Simulation summary

## Ca$_3$Rh$_2$Ga$_3$ [Pnma]
DFT-PBEsol results
superconducting temperature at other mu star (0.10): 0.51 K
superconducting temperature at other mu star (0.16): 0.00 K

## Rh2Al5 [P63/mmc]
DFT-r2SCAN results
superconducting temperature at other mu star (0.10): 0.00 K
superconducting temperature at other mu star (0.16): 0.00 K

## CaCu4P2 [P42/mnm]
DFT-r2SCAN results
superconducting temperature at other mu star (0.10): 0.00 K
superconducting temperature at other mu star (0.16): 0.00 K

## WAl$_5$ [P6$_3$22]
PBEsol + SOC results
superconducting temperature at other mu star (0.10): 0.00 K
superconducting temperature at other mu star (0.16): 0.00 K